Computed values

With LDA, we obtain for RbMgScN2 in P-4m2 a volume of 19 Å³/atom. Calculations on trigonal ordered ZnS0.25Se0.5Te0.25 in P3m1, #156 (biaxial ε_∥ = +0.8%, (0001) plane) with PBEsol+D3(BJ) yield a volume of 22 Å³/atom. With MACE-MPA-0 (machine-learned potential), we obtain for cubic K3SbO4 in I-43m, #217 (remark: without LO-TO splitting) a top optical phonon of 690 cm-1. Calculations on orthorhombic ordered Hf0.5Zr0.5N in Pmma, #51 with PET-OMat-S (machine-learned potential) yield an energy relative to the P-6m2 order of 4.208 meV/atom. Calculations on an atomically thin sheet of MgSnO2 (+3% uniaxial strain along the shortest lattice vector) with PW91 yield a computed band gap of 2.5 eV. With rev-vdW-DF2, we obtain for hexagonal MoSnS2Se2 in P-6m2, #187 (biaxial ε_∥ = +3%, (0001) plane) (remark: without LO-TO splitting) a top optical phonon of 339 cm-1. Calculations on an atomically thin sheet of molybdenum diselenide with PW91 yield a mean electron mass of 0.54 m_e. With PET-MAD-S 1.6 (machine-learned potential), we obtain for AuPbO2 in P63/mmc (-0.8% uniaxial strain along [0001]) an energy relative to the unstrained cell of 0.474 meV/atom and a uniaxial stress, positive in tension of -0.989 GPa.